Simulation summary

r2SCAN predicts that cubic CaRhSi (P213, no. 198) has a mass density of 4.54 g/cm3, a cohesive energy per atom of 4.85 eV atom⁻¹ and an electronic DOS g(EF) of 0.77 per eV per atom.